First-principles data

At the PBEsol level, the step running along [01-1] that results from misorientation towards (111) on the (211) surface of wolfram in Im-3m, cubic (W atom coordinated by 7 atoms within 3.28 Å, non-reconstructed (322) vicinal with single-height steps separating terraces of width 9.1 Å) shows an outward displacement from the bulk position normal to the vicinal surface of -0.27 angstrom, an average bond length change relative to bulk of -4.5 % and a centre of the occupied d band (εd − EF) of -2.15 eV. According to r²SCAN, yttrium (11-20) in P6_3/mmc, hexagonal (topmost Y site, optimized 1×1 slab, 16.6 Å thick, cut between layers with spacing d = 1.84 Å) (remark: a lower, probably false magnetic state was set aside) has an out-of-plane displacement Δz from the bulk site (positive outward) of -0.08 angstrom, a displacement parallel to the surface from the ideal bulk site of 0.09 angstrom and a nearest-neighbor Y-Y distance of 3.491 angstrom. According to PBEsol, the step edge parallel to [0001] between (10-10) terraces of cobalt metal in P6_3/mmc, hexagonal (average over 10-fold coordinated Co atoms (cutoff 2.92 Å) on the unreconstructed (4-1-30) vicinal surface, monolayer-high steps, 8.6 Å wide terraces with closely spaced top two planes, edge termination second lowest in PBEsol energy, with 5-fold coordinated Co as its least coordinated atom) has an outward displacement from the bulk position normal to the vicinal surface of 0.02 angstrom, an average bond length change relative to bulk of -0.3 %, a centre of the occupied d band (εd − EF) of -2.12 eV and an atomic magnetic moment of 1.67 Bohr magnetons. According to r²SCAN, the (311) surface of RuAl in Pm-3m (16.2 Å slab, relaxed in the 1×1 cell, cut between atomic planes 0.45 Å apart, with Ru outermost on one side and Al on the other, on the side cut with Ru outermost, for the Ru atom 1.39 Å below the outermost atom) (remark: r2SCAN probably overstates the clean faces' magnetism) has an out-of-plane displacement Δz from the bulk site (positive outward) of 0.15 angstrom, a displacement parallel to the surface from the ideal bulk site of 0.14 angstrom, a net Bader charge of -2.19 e, a shortest ruthenium-aluminum distance of 2.442 angstrom and an atomic magnetic moment of 0.00 Bohr magnetons. According to PBEsol, a kink in the [1-11]-oriented step on the (110) surface of elemental tantalum in Im-3m, cubic (Ta atom with coordination number 13 (cutoff 3.41 Å) on the unreconstructed (15 10 -3) vicinal surface, kink spacing 10.4 Å, terrace width 9.1 Å) has an outward displacement from the bulk position normal to the vicinal surface of -0.09 angstrom, an average bond length change relative to bulk of -1.1 % and a centre of the occupied d band (εd − EF) of -1.84 eV. At the r²SCAN level, scandium(III) nitride (110) in Fm-3m, cubic (bulk cleaved between layers separated by 1.59 Å, 15.9 Å slab with Sc and N in each terminating layer, 1×1 in-plane cell, outermost N after relaxation) shows an out-of-plane displacement Δz from the bulk site (positive outward) of -0.10 angstrom, a displacement parallel to the surface from the ideal bulk site of 0.00 angstrom, a net Bader charge of -1.80 e and a shortest nitrogen-scandium distance of 2.108 angstrom. At the r²SCAN level, the (211) surface of SrF2 in Fm-3m (fluorite-type structure, 15.4 Å slab, relaxed in the 1×1 cell, cut between atomic planes 1.18 Å apart, with Sr and F outermost on both sides, for the F atom 2.29 Å below the outermost atom) (remark: the clean faces are a reconstruction, which may need heat to form) shows an out-of-plane displacement Δz from the bulk site (positive outward) of -0.08 angstrom, a displacement parallel to the surface from the ideal bulk site of 0.02 angstrom, a net Bader charge of -0.86 e and a shortest fluorine-strontium distance of 2.463 angstrom. At the r²SCAN level, the (11-22) surface of Ru in P63/mmc (16.0 Å slab, relaxed in the 1×1 cell, cut between atomic planes 1.14 Å apart, for the outermost Ru atom) shows an out-of-plane displacement Δz from the bulk site (positive outward) of -0.14 angstrom, a displacement parallel to the surface from the ideal bulk site of 0.03 angstrom, a net Bader charge of -0.06 e and a nearest-neighbor Ru-Ru distance of 2.516 angstrom. At the r²SCAN level, hafnium(IV) carbide (111) in Fm-3m, cubic (asymmetric Hf/C-terminated (1×1) slab, 16.1 Å thick, cut across a 1.34 Å interlayer gap and relaxed, top Hf atom of the Hf face) (remark: r2SCAN probably overstates the clean faces' magnetism; may depend on the slab's thickness) shows an out-of-plane displacement Δz from the bulk site (positive outward) of -0.12 angstrom, a displacement parallel to the surface from the ideal bulk site of 0.00 angstrom, a net Bader charge of 1.25 e, a shortest hafnium-carbon distance of 2.217 angstrom and an atomic magnetic moment of 0.70 Bohr magnetons. According to PBEsol, a kink in the [011]-oriented step on the (100) surface of aluminium in Fm-3m, cubic (averaged over aluminum atoms having 10 neighbors within a 3.41 Å radius, from high-index (11 -2 1) without reconstruction, 8.5 Å between kinks, terraces of width 10.4 Å) has an outward displacement from the bulk position normal to the vicinal surface of 0.08 angstrom and an average bond length change relative to bulk of 0.3 %. At the r²SCAN level, cerium(IV) oxide (110) in Fm-3m, cubic (fluorite structure, 15.4 Å thick slab, relaxed (1×1) surface cell, cleaved between atomic planes 1.92 Å apart, Ce/O-terminated on both sides, Ce atom 0.13 Å below the topmost atom) (remark: may depend on the slab's thickness) shows an out-of-plane displacement Δz from the bulk site (positive outward) of -0.18 angstrom, a displacement parallel to the surface from the ideal bulk site of 0.00 angstrom, a net Bader charge of 2.32 e and a shortest cerium-oxygen distance of 2.212 angstrom. According to r²SCAN, PdCu (111) in Pm-3m, cubic (Pd atom 2.46 Å below the topmost atom on the Cu-terminated face of a relaxed 15.5 Å thick (1×1) slab, opposite face Pd-terminated, cleaved between planes 0.86 Å apart) has an out-of-plane displacement Δz from the bulk site (positive outward) of -0.05 angstrom, a displacement parallel to the surface from the ideal bulk site of 0.00 angstrom, a net Bader charge of -0.23 e and a shortest palladium-copper distance of 2.46 angstrom. At the r²SCAN level, titanium disilicide (01-12) in P6_222, hexagonal (C40 structure, relaxed 15.3 Å slab (1×1 cell), separated between atomic layers 0.44 Å apart, one face ending in 1 Si per cell and the other in 2 Si per cell, face ending in 2 Si per cell, Ti atom 0.70 Å below the outermost atom) (remark: r2SCAN probably overstates the clean faces' magnetism) shows an out-of-plane displacement Δz from the bulk site (positive outward) of 0.07 angstrom, a displacement parallel to the surface from the ideal bulk site of 0.19 angstrom, a net Bader charge of 1.25 e and a shortest titanium-silicon distance of 2.569 angstrom. According to PBEsol, the step edge parallel to [010] between (100) terraces of nickel in Fm-3m, cubic (Ni atom coordinated by 6 atoms within 2.94 Å, non-reconstructed (701) vicinal with single-height steps separating terraces of width 12.1 Å) has an outward displacement from the bulk position normal to the vicinal surface of -0.11 angstrom, an average bond length change relative to bulk of -2.6 %, a centre of the occupied d band (εd − EF) of -1.59 eV and an atomic magnetic moment of 0.78 Bohr magnetons. At the r²SCAN level, silicon(IV) oxide (01-12) in P3_121, trigonal (α-quartz structure, 16.0 Å slab, relaxed in the 1×1 cell, cut between atomic planes 0.23 Å apart, with O outermost on one side and Si on the other, on the side cut with O outermost, for the O atom 0.64 Å below the outermost atom) (remark: a lower magnetic state may have been missed; may depend on the slab's thickness; the slab may have begun to change phase, so it may depend on the thickness; the clean faces are a reconstruction, which may need heat to form; the indices depend on the axes' setting, which may be turned 180° about c from the usual one) shows an out-of-plane displacement Δz from the bulk site (positive outward) of -1.39 angstrom, a displacement parallel to the surface from the ideal bulk site of 0.09 angstrom, a net Bader charge of -1.62 e and a shortest oxygen-silicon distance of 1.629 angstrom.